When an O vacancy capturing one H in amorphous In-Sn-O (In:Sn = 1:1) (site-averaged, Fermi level at the conduction band minimum (n-type limit), ½O2 and ½H2 references) is calculated with DD-PBE0 (remark: a learned potential made the glass; not checked against measurements), the formation energy at charge +1 is 2.97 eV.

We ran HSE06 on r2SCAN+rVV10 geometries on antipolar orthorhombic (Pbca) ZrO2 with Al on 12.5% of the cation sites and compensating vacancies on 3.12% of the O sites, with the dopants filling adjacent cation planes in turn, normal to the polar phase's b axis (stress-free, Zr28Al4O62 cell) (remark: not checked against measurements) and found that its theoretical band gap Eg (counting any defect levels) is 5.16 eV.

When an O atom (bonded to 3 In and 1 Ga at 1.88 to 2.55 Å) in amorphous In-Ga oxide (In:Ga = 2:1) (defect-free, quenched sample 7) is calculated with r2SCAN with semicore states (remark: such values missed their lab check; a learned potential made the glass), the ¹⁷O QCC (C_Q) is -2.80 MHz.

When the reaction Si-N + H2S → Si-SH + H-N of one molecule with one Si-N bond in amorphous Si2N2O network (averaged over 3 representative bonds) is calculated with r2SCAN+rVV10 (remark: this method missed its lab check on reaction energies; a learned potential made the glass; many such bonds gave no path; at some sites the attacked bond doesn't fully break), the energy change on reaction, starting from the free gas and the gas-free glass (negative when favoured) is 2.69 eV.

We ran DFT-PBEsol on Cl at the coincidence interface of Ru(0001) with bcc Ta(110) (one solute atom per 0.76 nm², matched at 6:5 surface cells, rotated by 19.5°, Ta strained by 0.2% and -1.8%) (remark: the same calculation in r2SCAN missed its lab check; an idealized interface, with no sites tried inside the Ta; the conductor would break within itself first) and found that its Δ(2γ_int) per solute atom in the Rice-Wang model, solute on the Ru fracture surface (negative = embrittling) is -4.57 eV.

We ran PBEsol ΔSCF on r2SCAN+rVV10 geometries on a C atom (in C4H10N; bonded to 2 H, N and C; one of 2 alike) of reacted SiH2(NEt2)2 (split into C4H12NSi (on O) and C4H10N (on Si)) on dried a-SiO2 with strained, exposed Si atoms and 1.4 free OH groups per nm² (at a coverage of 0.69/nm²) (remark: not checked against measurements; one small patch, and a learned potential made the glass; the surface is metastable, as it has a lower form; other products may be lower) and found that its ΔEB(C 1s) relative to gas-phase bis(diethylamino)silane (C bonded to 2 H, N and C) is 0.02 eV.

We ran HSE06 + transition-state theory with a kT/h prefactor on an O-vacancy center near the dielectric/semiconductor interface of HfO2/SiO2/s-Si0.75Ge0.25(001) (strained to Si) (1.2 Å into the amorphous SiO2 from interface 1, the upper (001) face of Si0.75Ge0.25 against SiO2, total charge 0, reaction: Si-Si + HF → Si-F + H-Si) (remark: one path at one site in one model; may include a change elsewhere in the stack; not checked against measurements) and found that its log₁₀ of the forward reaction rate (s⁻¹) including zero-point energy at 125 °C is 2.1, its log₁₀ of the forward reaction rate (s⁻¹) including zero-point energy at 400 °C is 6.8, its log10 of the ZPE-corrected reverse rate constant in s⁻¹ at 125 °C is -29.0 and its log10 of the ZPE-corrected reverse rate constant in s⁻¹ at 400 °C is -11.7.

We ran DFT (r2SCAN) on a Zn atom (bonded to 4 O; 3.74 Å from the defect) at interstitial H (charge +1; as a hydroxyl; nearest metals Ga at 2.4 Å, Zn at 2.5 Å, Ga at 2.6 Å, Ga at 3.0 Å and Ga at 3.1 Å) in amorphous Ga-Zn-O with Ga:Zn = 2:1 (remark: not checked against measurements; a learned potential made the glass; without the cell's charged background, about 0.2 eV higher per unit of positive charge; with the core hole its sign may differ) and found that its initial-state Zn 1s core-level binding energy shift relative to the Zn average in the defect-free film is 0.06 eV and its defect-induced initial-state shift in the Zn 1s binding energy of the same atom is -0.02 eV.

When Ge on Si's site near the interface of SiO2 on Si0.75Ge0.25(001) strained to Si (3.3 Å into the amorphous SiO2 from interface 2, at a site bonded to 4 O, Fermi level at the VBM of Si0.75Ge0.25, against Ge and Si) is calculated with hybrid DFT (HSE06) (remark: one site in one model; not checked against measurements), the formation energy of the defect with charge q = 0 is 3.64 eV.

We ran r2SCAN+rVV10 on a surface Ru atom (bonded to 6 Al and 4 Ru, and to 2 C and Co of the adsorbate; 0.2 Å above the adsorbate-free surface's top heavy atom; one of 2 alike) beside intact adsorbed CoCp2 on bare RuAl(110) (coverage 1.00 per nm²) (remark: partly dissociated, with a bond stretched by over 18%; may be in another magnetic state; at best metastable, as a reacted form is lower) and found that its bond length between surface Ru and adsorbate Co is 2.66 Å.

We ran r2SCAN with semicore states on an O atom (bonded to 3 Ga at 1.90 to 1.95 Å) in non-crystalline In–Ga–Zn oxide with [In]:[Ga]:[Zn] = 1:4:1 (defect-free quenched configuration #7) (remark: such values missed their lab check; a learned potential made the glass) and found that its ¹⁷O QCC (C_Q) is 6.09 MHz.

When the oxidation of the Ge–H bond in the Ge cluster model Ge(GeH3)(OH)2-H by H2O2 in aqueous solution (1 M etchant, +3 explicit H2O, multi-step oxidation) is calculated with PBE0-D3(BJ)/SMD//B3LYP-D4 (remark: this method missed its lab check), the G(reactant complex) − G(separated reactants) at 25 °C is 13.3 kJ mol⁻¹, the free energy of the adduct intermediate relative to the isolated reactants at 25 °C is 82.1 kJ mol⁻¹, the ΔG(isolated reactants → TS2) at 25 °C (H-O forms while Ge-H and O-O break in TS2) is 132.6 kJ mol⁻¹ and the G_rel of the product complex (25 °C, reference: infinitely separated reactants) is -361.7 kJ mol⁻¹.